Calculated properties

PBEsol gives ordered In0.4Al0.6P (space group Imm2) ((100) in-plane biaxial strain of -2%) (remark: doubtful) an ε(0) of 11.6.